[HSE06] vacant Ge site near the boundary between GeO₂ and a Ge(001) substrate, 2.1 Å into the Ge from interface 1, at a site bonded to 4 Ge (remark: one site in one model; one charge is only metastable; the defect moves or rebonds away from this site; includes a wider rearrangement of the stack; its rebonding leaves an atom further out short of a bond; not converged with the cell's size; this method missed its lab check): -2/-4 CTL with respect to the VBM of Ge = 1.13 eV, E_C − E_t (-2/-4, Ge) = -0.46 eV, (-2/-4) charge transition level above the VBM of amorphous GeO₂ = 4.67 eV, depth of the (-2/-4) defect level below the conduction band edge of amorphous GeO₂ = 0.52 eV